Simulation summary

Calculations on cubic LuNb₃H₈ (Pm3̄m, #221) with GGA-PBE yield a ΔE_f of -0.3 eV atom⁻¹.
With r2SCAN meta-GGA, we obtain for CsVN2 (Fd-3m) (remark: without LO-TO splitting) a highest optical phonon frequency at Γ of 1036 cm^-1.
With r²SCAN+rVV10, we obtain for monoclinic Ti₂O₃F₂·4H₂O (C2/m, #12) an average volume per atom of 10 Å³/atom.
With r²SCAN+rVV10, we obtain for Sb3S4Cl (C2/m) a ΔE_f of -0.4 eV atom⁻¹.
With r2SCAN meta-GGA, we obtain for hexagonal CaBeSi (P6₃/mmc, #194) an average volume per atom of 19 Å³/atom.
With r2SCAN meta-GGA, we obtain for tetragonal NaPd₂H₂ (I4/mmm, #139) a total magnetic moment per atom of 0.0 μB/atom.
Calculations on tetragonal RbGaH₄ (P4/nmm, #129) (window: 1500 3000) with GGA-PBEsol yield a highest Γ-point phonon frequency without LO–TO splitting of 1826 cm^-1.
Calculations on trigonal Ti₆In₂H (P3̄m1, #164) with r2SCAN meta-GGA yield a room-temperature resistivity of 120 micro-ohm cm.
Calculations on hexagonal Y2O2S (P-3m1) with HSE06 hybrid DFT yield a calculated smallest valence-to-conduction band separation at the same k-point of 4.45 eV.
Calculations on tetragonal NdZnAsO (P4/nmm, #129) with scattering in proportion to the density of states in r²SCAN with spin-orbit coupling yield a thermopower at 600 K for electron doping of 10²⁰ cm⁻³ in the DOS scattering model of -43 uV/K and a Seebeck coefficient α at 600 K for 10²⁰ cm⁻³ hole doping with relaxation time τ ∝ 1/DOS of 142 uV/K.
With r²SCAN+rVV10, we obtain for hexagonal KMoON (P6₃mc, #186) a calculated bandgap energy of 0.4 eV.
Calculations on tetragonal Ca₄Cd₃ (I4/mmm, #139) with r2SCAN meta-GGA yield a total magnetic moment per atom of 0.0 μB/atom.